Computed values

MACE-MPA-0 (machine-learned potential) predicts that the (010) surface plane of BaN2 (space group No. 15) (6.5 Å film) has a γ_surf of 0.47 J/m2. RPBE gives a slab model of the (010) surface of CdHgTe3Zn (about 9 Å thick ({100} on the underlying tetragonal axes)) a VBM depth below vacuum of 5.06 eV. vdW-DF-cx gives NaTlGa2Te4 (space group I422) a polycrystalline shear wave velocity of 1.746 km s⁻¹ and a Debye characteristic temperature from elastic data of 187.8 K. r2SCAN+D3(BJ) gives In4Al2Se3S3 (space group Cm) (remark: doubtful: it includes the strain energy of another functional's geometry) a ΔH_f of -0.73 eV atom⁻¹. GGA-PBEsol predicts that AlAs2Ga4InP4 (space group No. 8) has a ΔH_f of -0.36 eV atom⁻¹. GGA-PBE gives a neutral sodium-on-gold antisite defect in cubic Laves phase Au2Na (24-atom cell) a mean radial shift ⟨Δr⟩ of the defect's first neighbours (negative if inward) of 0.018 angstrom and a greatest distance moved by any host atom of 0.093 angstrom. GGA-PBEsol gives ordered Sr0.5Ca0.5TiO3 (space group No. 225) a maximum zone-centre vibrational frequency of the computational cell of 857.1 1/cm. WC gives the (010) surface plane of As2GaIn2Sb (space group No. 44) (12.9 Å film) a VBM depth below vacuum of 4.56 eV. AM05 predicts that antimony replacing lead (site 1 of 3) in ordered PbS0.2Se0.8 (space group No. 12) (1 in 15) (remark: doubtful: it includes the strain energy of another functional's geometry) has a ΔE_sub of 1.36 eV. GGA-PBEsol predicts that the (100) surface plane of Ca4OPSb (space group No. 107) (4.5 Å film) has a VBM depth below vacuum of 2.60 eV. HSE06 hybrid DFT predicts that TiSiCSn (space group P3m1) has a magnetic moment of 0.34 μB per atom. PBE0@PBE predicts that the (10-10) surface plane of F3Y (space group No. 164) (13.6 Å film) has a theoretical E_gap of 10.19 eV. r2SCAN meta-GGA predicts that silver replacing nickel in half-Heusler NiSbSc (space group No. 216) (12.5% Ag) (remark: doubtful) has a total spin magnetic moment of the cell of 0.257 μB and a maximum atom-resolved spin moment of 0.017 μB. DFT-LDA gives the (100) surface plane of MoNW (space group No. 119) (8.5 Å film) a D(E) averaged from about 0.2 eV below to about 0.2 eV above E_F of 0.524 states/eV per atom. GGA-PBEsol gives a slab model of the (11-20) surface of Li (about 8 Å thick) a D(E) averaged from about 0.2 eV below to about 0.2 eV above E_F of 0.554 states/eV per atom. PBE+D3(BJ) gives a freestanding sheet of hexagonal GaTe (space group No. 194) (1 layer) a cleavage energy of 0.31 J/m2. GGA-PBEsol predicts that zinc replacing silver in rock-salt AgCl (space group No. 225) (1 in 16) has a theoretical widest DOS gap near the Fermi level E_F of 0.687 eV and a theoretical occupied-unoccupied gap of 0.000 eV. When undoped AgCl (face-centred cubic, Fm-3m) is measured, the band gap is 3.3 eV. PBE+D3(BJ) gives a freestanding sheet of As2Te3 (space group No. 12) (2 layers) a cleavage energy of 0.62 J/m2. MACE-MPA-0 (machine-learned potential) gives a neutral C vacancy in calcite CaCO3 (space group R-3c) (30-atom cell, from the pure elements) a formation enthalpy of 7.00 eV. r2SCAN meta-GGA predicts that the (110) surface plane of H2Sr (space group No. 225) (8.3 Å film) has a γ_surf of 0.53 J/m2. PBE+D3(BJ) predicts that the (11-20) surface plane of Ga2NP (space group No. 156) (7.0 Å film) has an electron affinity χ of 4.12 eV. GGA-PBE predicts that antimony replacing tin (site 1 of 2) in ordered Sn0.5Si0.5C (space group No. 156) (1 in 8) has a theoretical widest DOS gap near the Fermi level E_F of 1.382 eV and a theoretical occupied-unoccupied gap of 0.000 eV. PET-OMAD-S+D3(BJ) (machine-learned potential) predicts that the (11-20) surface plane of ordered InP0.5Sb0.5 (space group No. 156) (4.4 Å film) has a γ_surf of 0.62 J/m2. HSE06 hybrid DFT gives the (11-20) surface of NaCuCl2 (space group P3m1) (8.1 Å film) a VBM depth below vacuum of 5.89 eV.